Simulation summary

Within r²SCAN+rVV10, a short-circuited metal-insulator-metal stack (metal: Pt(111), insulator: wurtzite Al0.67Sc0.33N(0001)) (8 cation planes thick, ordered alloy with zigzag chains of the rarer cation, fcc Pt strained to fit the film, abrupt single-domain model, with 2/3 N added for each outermost cation at its top interface, polarized toward the top interface, planes counted from the interface that the polarization points away from) (remark: not checked against measurements) is found to have an out-of-plane polar shift between the cation and anion sublattices at cation layer 7 of 0.52 Å and an out-of-plane polar shift between the cation and anion sublattices at cation layer 8 of 0.56 Å.
a shorted capacitor of tetragonal (P4mm) BaTiO3 (001) between Al(001) electrodes (17 cation planes thick, ending in TiO2, fcc Al strained to fit the film, abrupt single-domain model, planes counted from the interface that the polarization points away from) was studied in r²SCAN+rVV10 (remark: not checked against measurements), where its out-of-plane polar shift between the cation and anion sublattices at cation layer 7 equals 0.14 Å, its out-of-plane polar shift between the cation and anion sublattices at cation layer 8 equals 0.11 Å, its out-of-plane polar shift between the cation and anion sublattices at cation layer 9 equals 0.13 Å, its out-of-plane polar shift between the cation and anion sublattices at cation layer 10 equals 0.10 Å, its out-of-plane polar shift between the cation and anion sublattices at cation layer 11 equals 0.11 Å and its out-of-plane polar shift between the cation and anion sublattices at cation layer 12 equals 0.08 Å.
a short-circuited metal-insulator-metal stack (metal: Al(111), insulator: wurtzite Al0.67Sc0.33N(0001)) (8 cation planes thick, ordered alloy with zigzag chains of the rarer cation, fcc Al strained to fit the film, abrupt single-domain model, with 1 N added for each outermost cation at its top interface, polarized away from the top interface, planes counted from the interface that the polarization points away from) was studied in r²SCAN+rVV10 (remark: not checked against measurements; an electrode reconstructed), where its out-of-plane polar shift between the cation and anion sublattices at cation layer 7 equals 0.48 Å and its out-of-plane polar shift between the cation and anion sublattices at cation layer 8 equals 0.52 Å.
a shorted capacitor of tetragonal (P4mm) BaTiO3 (001) between Pt(001) electrodes (17 cation planes thick, ending in BaO, fcc Pt strained to fit the film, abrupt single-domain model, planes counted from the interface that the polarization points away from) was studied in r²SCAN+rVV10 (remark: not checked against measurements), where its out-of-plane polar shift between the cation and anion sublattices at cation layer 7 equals 0.15 Å, its out-of-plane polar shift between the cation and anion sublattices at cation layer 8 equals 0.16 Å, its out-of-plane polar shift between the cation and anion sublattices at cation layer 9 equals 0.15 Å, its out-of-plane polar shift between the cation and anion sublattices at cation layer 10 equals 0.16 Å, its out-of-plane polar shift between the cation and anion sublattices at cation layer 11 equals 0.15 Å and its out-of-plane polar shift between the cation and anion sublattices at cation layer 12 equals 0.16 Å.
a short-circuited SrRuO3/BaTiO3/SrRuO3 (001) capacitor with a tetragonal P4mm film and SrO-terminated electrodes (17 cation planes thick, ending in TiO2, cubic perovskite SrRuO3 strained to fit the film, abrupt single-domain model, with Al in place of all the outermost cations at its top interface, polarized toward the top interface, reached by spontaneous reversal from the opposite polarity, planes counted from the interface that the polarization points away from) was studied in r²SCAN+rVV10 (remark: not checked against measurements), where its out-of-plane polar shift between the cation and anion sublattices at cation layer 7 equals 0.14 Å, its out-of-plane polar shift between the cation and anion sublattices at cation layer 8 equals 0.13 Å, its out-of-plane polar shift between the cation and anion sublattices at cation layer 9 equals 0.14 Å, its out-of-plane polar shift between the cation and anion sublattices at cation layer 10 equals 0.13 Å, its out-of-plane polar shift between the cation and anion sublattices at cation layer 11 equals 0.14 Å and its out-of-plane polar shift between the cation and anion sublattices at cation layer 12 equals 0.13 Å.
Within r²SCAN+rVV10, a short-circuited Pt(001)/PbTiO3(001)/Pt(001) capacitor with a tetragonal P4mm film (17 cation planes thick, ending in TiO2, fcc Pt strained to fit the film, abrupt single-domain model, planes counted from the interface that the polarization points away from) (remark: not checked against measurements) is found to have an out-of-plane polar shift between the cation and anion sublattices at cation layer 7 of 0.32 Å, an out-of-plane polar shift between the cation and anion sublattices at cation layer 8 of 0.43 Å, an out-of-plane polar shift between the cation and anion sublattices at cation layer 9 of 0.32 Å, an out-of-plane polar shift between the cation and anion sublattices at cation layer 10 of 0.43 Å, an out-of-plane polar shift between the cation and anion sublattices at cation layer 11 of 0.32 Å and an out-of-plane polar shift between the cation and anion sublattices at cation layer 12 of 0.42 Å.